Calculated properties

| Compound | Symmetry | Case | Functional | Result |
|---|---|---|---|---|
| La2YTl3Se6 | C2/m | - | DFT-r2SCAN | E$_{form}$ -1.6 eV/atom |
| F$_{3}$NO$_{4}$Sn$_{3}$ | R3 | at 10 GPa | DFT-HSE06 | atomic volume 14 Å3/atom |